First-principles data

## A15 Mo3Si [Pm-3n], neutral O interstitial, 32-atom cell
MS2 results
DOS near EF (about ±0.4 eV): 0.455 states/eV per atom

## trigonal TaWSe3Te [P3m1]
optB88-vdW results
remark: doubtful
DOS near EF (about ±0.4 eV): 0.434 states/eV per atom

## monoclinic ordered Hf0.2Zr0.4Ti0.4N [C2/m], neutral titanium monovacancy, periodic cell with 30 atoms
DFT (PBEsol) results
DOS near EF (about ±0.4 eV): 0.274 states/eV per atom

## trigonal ordered Si0.5Ge0.25Sn0.25 [P3m1], substitutional indium impurity at the silicon site (next to 1 Ge and 3 Sn), dopant: In, 12.5%
DFT (PBEsol) results
DOS near EF (about ±0.4 eV): 0.174 states/eV per atom